HISS gives the Vac_Hf defect in monoclinic HfO2 (net spin 1 μB at charge -1 and 0 μB at charge -2, in a metastable form at charge -1) (remark: one charge is never the lowest (negative U); such barriers missed their lab check, and real ones can be far lower) an Eb,n (classical, CC diagram, q = -1 before capture) of 0.83 eV and a Marcus barrier height for electron trapping at the defect with charge -1 of 0.76 eV. HISS predicts that the Se_O defect in InGaZnO4 (indium gallium zinc oxide) in P2/m (with its cations ordered, on the O site with 1 Ga + 3 In neighbours at a mean 2.15 Å, net spin 0 μB at charge +4 and 1 μB at charge +3) (remark: it has rearranged away from the named sites; one charge is never the lowest (negative U); an unsure charge correction; from an extrapolated curve; such barriers missed their lab check, and real ones can be far lower) has an Eb,n (classical, CC diagram, q = +4 before capture) of 0.00 eV, a Marcus barrier height for electron trapping at the defect with charge +4 of 0.01 eV and a Marcus-theory energy barrier to hole capture, initial charge +3 of 0.01 eV. HSE06 predicts that Pb on Ga's site in wurtzite GaN in P63mc (net spin 0 μB at charge +1 and 1 μB at charge 0) (remark: such barriers missed their lab check, and real ones can be far lower) has a classical barrier for hole capture at charge state 0 (configuration-coordinate diagram) of 1.51 eV. DD-r²SCAN gives the Ag_i defect in alpha-quartz SiO2 in P3_221 (net spin 1 μB at charge 0 and 0 μB at charge -1, in a metastable form at charge 0) (remark: one charge is never the lowest (negative U); from an extrapolated curve; such barriers missed their lab check, and real ones can be far lower) an Eb,n (classical, CC diagram, q = 0 before capture) of 2.41 eV. DD-r²SCAN predicts that the Ir_i defect in beta-Si3N4 (net spin 1 μB at charge 0 and 0 μB at charge -1) (remark: such barriers missed their lab check, and real ones can be far lower) has an Eb,n (classical, CC diagram, q = 0 before capture) of 1.12 eV, a Marcus barrier height for electron trapping at the defect with charge 0 of 0.32 eV and a Marcus-theory energy barrier to hole capture, initial charge -1 of 0.99 eV. HSE06 gives the Ir_Al defect in corundum (Al2O3) (net spin 2 μB at charge +2 and 1 μB at charge +1) (remark: from an extrapolated curve; such barriers missed their lab check, and real ones can be far lower) a classical barrier for hole capture at charge state +1 (configuration-coordinate diagram) of 0.01 eV. r2SCAN predicts that the Si_C defect in 4H-SiC (on the quasi-cubic site of C, net spin 1 μB at charge +1 and 0 μB at charge 0) (remark: such barriers missed their lab check, and real ones can be far lower) has a classical barrier for hole capture at charge state 0 (configuration-coordinate diagram) of 0.03 eV and a Marcus-theory energy barrier to hole capture, initial charge 0 of 0.03 eV. r2SCAN predicts that the S_O defect in bixbyite In2O3 in Ia-3 (net spin 0 μB at charge +4 and 1 μB at charge +3, in a metastable form at charge +4) (remark: the same atoms are lower as another defect; one charge is never the lowest (negative U); one vibration describes it poorly; one charge would lose its carrier to a band; the carrier changes its orbital on the way; from an extrapolated curve; such barriers missed their lab check, and real ones can be far lower) has an Eb,n (classical, CC diagram, q = +4 before capture) of 0.09 eV and a Marcus barrier height for electron trapping at the defect with charge +4 of 0.05 eV. r2SCAN predicts that the Ru_Ga defect in 3C-GaP (net spin 2 μB at charge -1 and 3 μB at charge -2) (remark: the spin is unsure; such barriers missed their lab check, and real ones can be far lower) has an Eb,n (classical, CC diagram, q = -1 before capture) of 0.02 eV and a Marcus barrier height for electron trapping at the defect with charge -1 of 0.02 eV. DD-r²SCAN gives the Sb_Si–Vac_Si center in diamond cubic Si in Fd-3m (net spin 1 μB at charge 0 and 0 μB at charge -1, in a metastable form at charge 0) (remark: the spin is unsure; may be a broken-symmetry spin state; it has rearranged away from the named sites; a lower electronic state was found; a real capture probably passes through an excited state; one vibration describes it poorly; such barriers missed their lab check, and real ones can be far lower) an Eb,n (classical, CC diagram, q = 0 before capture) of 0.12 eV and a Marcus barrier height for electron trapping at the defect with charge 0 of 0.00 eV. r2SCAN predicts that the C_Si–Vac_Si center in zinc blende SiGe in F-43m (an ordered alloy, net spin 1 μB at charge +1 and 0 μB at charge 0) (remark: the same atoms are lower as another defect; the spin is unsure; may be a broken-symmetry spin state; one charge would lose its carrier to a band; the carrier changes its orbital on the way; from an extrapolated curve; such barriers missed their lab check, and real ones can be far lower) has a classical barrier for hole capture at charge state 0 (configuration-coordinate diagram) of 0.05 eV. HSE06 gives Cd on Al's site in wurtzite AlN in P63mc (net spin 2 μB at charge +1 and 1 μB at charge 0) (remark: such barriers missed their lab check, and real ones can be far lower) a classical barrier for hole capture at charge state 0 (configuration-coordinate diagram) of 0.01 eV and a Marcus-theory energy barrier to hole capture, initial charge 0 of 0.01 eV. r2SCAN gives the Vac_Ga defect in beta-Ga2O3 in C2/m (on the Ga site with 4 O neighbours at a mean 1.84 Å, net spin 3 μB at charge +2 and 2 μB at charge +1) (remark: the same atoms are lower as another defect; the spin is unsure; one charge would lose its carrier to a band; one vibration describes it poorly; the host also self-traps holes; from an extrapolated curve; such barriers missed their lab check, and real ones can be far lower) a classical barrier for hole capture at charge state +1 (configuration-coordinate diagram) of 0.41 eV and a Marcus-theory energy barrier to hole capture, initial charge +1 of 0.32 eV. HSE06 predicts that the S_O defect in monoclinic ZrO2 (on the O site with 3 Zr neighbours at a mean 2.09 Å, net spin 0 μB at charge +2 and 1 μB at charge +1) (remark: it has rearranged away from the named sites; one charge is never the lowest (negative U); the host also self-traps holes; such barriers missed their lab check, and real ones can be far lower) has a classical barrier for hole capture at charge state +1 (configuration-coordinate diagram) of 0.02 eV and a Marcus-theory energy barrier to hole capture, initial charge +1 of 0.03 eV. HISS predicts that the Mg_Hf defect in HfZrO4 (hafnium zirconium oxide) in Pc (net spin 0 μB at charge 0 and 1 μB at charge -1) (remark: the same atoms are lower as another defect; one charge is never the lowest (negative U); one vibration describes it poorly; the host also self-traps holes; such barriers missed their lab check, and real ones can be far lower) has a classical barrier for hole capture at charge state -1 (configuration-coordinate diagram) of 0.55 eV.